Simulation summary

cubic BAs (F-43m), Sc on B's site, net spin 1 μB at charge +1 and 0 μB at charge 0
functional: DD-r2SCAN
remark: it has rearranged away from the named sites; such values missed their lab check
effective phonon energy at charge +1, +1/0 configuration coordinate: 16 meV
relaxation energy in charge state 0, from the equilibrium geometry of charge state +1: 0.42 eV
dimensionless Huang–Rhys coupling constant S for the defect relaxing in charge state 0 from its charge +1 geometry: 23
effective phonon energy at charge 0, +1/0 configuration coordinate: 18 meV
PL FWHM (0 K, electron capture, initial charge +1): 0.10 eV

wurtzite GaN (P63mc, No. 186), Be-for-Ga substitution adjacent to an Al-for-Ga substitution, total magnetic moment 1 μB for q = 0 and 0 μB for q = -1
functional: DD-r2SCAN
remark: such values missed their lab check
effective phonon energy at charge 0, 0/-1 configuration coordinate: 38 meV
relaxation energy in charge state -1, from the equilibrium geometry of charge state 0: 1.21 eV
dimensionless Huang–Rhys coupling constant S for the defect relaxing in charge state -1 from its charge 0 geometry: 23
effective phonon energy at charge -1, 0/-1 configuration coordinate: 50 meV
PL FWHM (0 K, electron capture, initial charge 0): 0.45 eV

zinc-blende GaAs, interstitial H atom adjacent to an O-for-As substitution, total magnetic moment 1 μB for q = +1 and 0 μB for q = 0, metastable configuration at q = 0
functional: DFT-HSE06
remark: one charge is never the lowest (negative U); it has rearranged away from the named sites; one vibration describes it poorly; such values missed their lab check
effective phonon energy at charge +1, +1/0 configuration coordinate: 13 meV
dimensionless Huang–Rhys coupling constant S for the defect relaxing in charge state 0 from its charge +1 geometry: 44
effective phonon energy at charge 0, +1/0 configuration coordinate: 14 meV
PL FWHM (0 K, electron capture, initial charge +1): 0.10 eV

anatase TiO2 (I41/amd), Al on Ti's site, net spin 1 μB at charge 0 and 0 μB at charge -1
functional: DFT-r2SCAN
remark: the same atoms are lower as another defect; such values missed their lab check
effective phonon energy at charge 0, 0/-1 configuration coordinate: 35 meV
relaxation energy in charge state -1, from the equilibrium geometry of charge state 0: 1.18 eV
dimensionless Huang–Rhys coupling constant S for the defect relaxing in charge state -1 from its charge 0 geometry: 21
effective phonon energy at charge -1, 0/-1 configuration coordinate: 51 meV
PL FWHM (0 K, electron capture, initial charge 0): 0.64 eV